## MnNi3, (111) film, about 8 Å thick, with Pd for the outermost Ni
GGA-PBEsol results
net moment: 1.17 μB per atom

## WVO4 (Cmmm)
GGA-PBE results
net moment: 0.35 μB per atom

## MnPSeS2, sheet
GGA-PBEsol results
remark: not the ground state
net moment: 0.92 μB per atom

## NbVO4 (I4_1md)
PBE+U results
net moment: 0.33 μB per atom

## NiFe, (110) film, ≈9-Å-thick layer, film plane {100} in the underlying cubic frame, outermost Fe exchanged for Ru
GGA-PBE results
net moment: 1.46 μB per atom

## VSnS4 (P2/m), sheet, 2 layers
LDA results
net moment: 0.10 μB per atom

## CoCuAl2 (P4/mmm), (110) surface, 6.0 Å film
PW91 results
net moment: 0.05 μB per atom

## TaMnSi4 (C2/m)
GGA-PBEsol results
net moment: 0.12 μB per atom

## CoFe (P-6m2)
GGA-PBEsol results
net moment: 2.02 μB per atom
lab value: CoFe (CsCl type (B2), Pm-3m): saturation moment per atom = 2.35 μB (atomically ordered)

## Fe2Co3 (I4/mmm)
GGA-PBE results
net moment: 2.11 μB per atom

## SrPbRuFeO6 (F-43m)
AM05 results
net moment: 0.64 μB per atom

## Co6Cu (R-3m), (11-20) surface, 3.7 Å film
GGA-PBEsol results
net moment: 1.54 μB per atom

## Fe2Ni (10-10) (P-3m1), 10.1 Å thick
PW91 results
net moment: 1.94 μB per atom

## FeCoNi4B6 (Cm)
GGA-PBEsol results
net moment: 0.05 μB per atom

## MnP, (001) film, about 9 Å thick
GGA-PBE results
net moment: 0.91 μB per atom

## PbO-type ferrous telluride, sheet, 1L
optB88-vdW results
net moment: 0.96 μB per atom